First-principles data

NiGe (P4/nmm), (001) surface, 14.4 Å film by r2SCAN+rVV10 (remark: doubtful) => N(E) within ~0.2 eV of E_F 0.478 states/eV per atom
Sc2Pt4AlSi3 (P-4m2, #115), neutral native scandium interstitial, 40-atom cell, from the pure elements by optB88-vdW (remark: doubtful: it includes the strain energy of another functional's geometry) => ΔE_f 2.3 eV
Cu5PdAu6In4 (Fmmm, #69) by PET-OMAD-S (machine-learned potential) => bulk modulus B_0 125 GPa
HfTiMoCo (F-43m, #216), (1 1 0)-oriented surface, 6.6 Å film by PBEsol => vacuum work function 4.5 eV